First-principles data

r²SCAN ΔSCF on r²SCAN+rVV10 geometries predicts that a surface Si atom (bonded to 3 N, and to Cl of the adsorbate; 0.1 Å above the adsorbate-free surface's top heavy atom) beside intact adsorbed HCl on clean (10-10) surface of β-Si3N4 (coverage 0.76 per nm²) (remark: its lab check passed, but had no case like this; at best metastable, as a reacted form is lower) has a core-level Si 2p3/2 binding energy (from the vacuum level of the adsorbate-free surface, calibrated to one measured line) of 108.36 eV, a core-level Si 2p3/2 binding-energy shift (relative to the substrate's own line) of 0.97 eV, an initial-state part of the Si 2p3/2 shift (relative to the substrate's own line) of 0.92 eV and a final-state (screening) part of the Si 2p3/2 shift (relative to the substrate's own line) of 0.05 eV.